* orthorhombic LaLuO2Cl2 (Imma): SevenNet-l3i5 (machine-learned potential) (remark: doubtful: the cell and its end members may not have kept one structure) enthalpy of mixing ΔH_mix from the P4/nmm end members LaOCl and LuOCl 20.63 meV/atom